Computed values

According to DFT-r2SCAN, Na5US5 [C2/m] has an avg. Bader vol. (Na) of 9.9 Å^3, an avg. Bader vol. (U) of 18.6 Å^3 and an avg. Bader vol. (S) of 37.0 Å^3.

At the DFT-r2SCAN level, Zr3PdCu2Al3 [P-62m] shows an absorption cross section per particle volume (C<sub>abs</sub>/V) for a small sphere immersed in water, 400 to 700 nm of 15 μm²/μm³ and an absorption cross section per particle volume (C<sub>abs</sub>/V) for a small sphere immersed in water, 700 to 1350 nm of 5.0 μm²/μm³.

At the DFT-HSE06 level, monoclinic lanthanum bismuth arsenide La<sub>6</sub>BiAs<sub>5</sub> [#12] shows a calculated energy gap including spin-orbit interaction of 0.00 eV.

At the DFT-r2SCAN level, monoclinic Ag<sub>3</sub>HgBr<sub>2</sub>F<sub>6</sub> [#12] shows a DOS effective mass m<sub>d</sub>* of the conduction band of 2.1 m₀, a conduction-band effective DOS at 300 K of 7.6e+19 cm⁻³, a separation between the lowest conduction band and the next one of the same spin of 0.06 eV, a m<sub>h</sub> of 0.97 m₀, a density-of-states mass m<sub>d</sub>* for holes of 0.91 m₀ and a VB effective density of states at 300 K of 2.2e+19 cm⁻³.

At the DFT-r2SCAN level, Fe3RhSb8 [P2/m] shows a N(E<sub>F</sub>) with SOC of 0.28 per eV per atom.

At the DFT-r2SCAN level, tetragonal ordered Zn<sub>7</sub>Ga<sub>0.5</sub>Al<sub>0.5</sub> [#123] shows a CIE L* of 95, a CIELAB a* of 3, a CIELAB b* of 11 and a C*<sub>ab</sub> of 11.

According to DFT-r2SCAN, Sr3Ga2SnSi [Imm2] has an unscreened intraband plasma energy of 2.46 eV, a lowest unscreened intraband plasma energy over electric-field directions of 1.10 eV, a lowest plasmon energy ħω_pl of 11.77 eV, a threshold photon energy ħω_ib for interband absorption of 0.36 eV, a fraction of incident sunlight absorbed by an opaque specimen of 58 % and a visible light transmittance of a 10 nm film of 27 %.

According to DFT-r2SCAN, monoclinic calcium plutonium tantalum nitride Ca<sub>3</sub>Pu<sub>2</sub>TaN<sub>6</sub> [#12] has a magnitude of the Pu spin magnetic moment with spin-orbit coupling of 3.73 μ_B and a total spin mag. moment incl. SO coupling of 8.64 μB per formula unit.